DFT results

- 3R-tungsten disulfide, -3.6% biaxial strain in the (0001) plane, other dimensions held: GFN1-xTB (tight binding) electron effective mass 0.56 m₀
- Sn3Ge3N8 (R3), +0.8% biaxial strain in the (0001) plane: DFT-PBE electron effective mass 0.11 m₀
- AlB3N4 (Imm2), at 4 GPa: PBE+D3(BJ) electron effective mass 0.50 m₀
- wolframite-type magnesium tungstate (P2/c), -3% biaxial strain in the (010) plane: DFT (r2SCAN) electron effective mass 1.76 m₀
- KLaTi2O6 (P4/mmm), -3% biaxial strain in the (100) plane: DFT-PBE electron effective mass 0.55 m₀
- SiGeO4 (Pmn21): DFT-PBEsol electron effective mass 0.37 m₀
- 2H-tungsten diselenide (P6_3/mmc), +1% biaxial strain in the (0001) plane: DFT (LDA) electron effective mass 0.46 m₀
- CdZn3S4 (P3m1), -1.2% uniaxial strain along [1-100]: DFT (r2SCAN) electron effective mass 0.19 m₀